Calculated properties

Ba4GaAl5WO16 (I-4m2), (101) surface; DFT-r2SCAN (remark: may be polar); γ_surf 1.11 J m-2
MgSnAsP (I212121); r²SCANh; calculated band gap 1.86 eV
monoclinic HfNbO₃N (P2₁); a fit to the RPA's screening (on r²SCAN's bands); range-separation parameter μ 1.48 Å⁻¹
Nb15Si4N21 (P-6m2); DFT-r2SCAN; magnetic moment 0.01 Bohr magnetons per atom
Bi2TeS2 (R3m), (11-20) surface; DFT-r2SCAN; γ_surf 0.37 J m-2
monoclinic PbGeTeSe (Cm); r²SCAN+rVV10; volume per atom 28.2 A^3/atom
tetragonal NiPd₄O₅ (nickel palladium oxide) (P4₂/m), temperature: 300; Boltzmann equation in PET-OMat, on a structure that the potential relaxed and DFT didn't; average κ_L at 300 K (MLIP, BTE) 43.75 W/mK; MLIP-BTE lattice thermal conductivity κ_L in the best-conducting direction at 300 K 48.69 W/mK; min. principal κ_L (300 K, BTE, MLIP) 41.28 W/mK; ratio of maximum to minimum directional lattice thermal conductivity at 300 K from the Boltzmann transport equation with a machine learning interatomic potential 1.18; direction-averaged LTC in the isotopically pure limit at 300 K (MLP-based phonon BTE) 47.80 W/mK; average phonon linewidth-to-frequency ratio at 300 K from the Boltzmann transport equation with a machine-learned interatomic potential 0.45 %
orthorhombic NaLaPt₂O₆ (sodium lanthanum platinum oxide) (Pmn2₁), wavelength: 193; DFT-HSE06; refractive index n at 193 nm from the HSE06 band structure 1.69; double refraction at 193 nm calculated from HSE06 hybrid-functional bands 0.165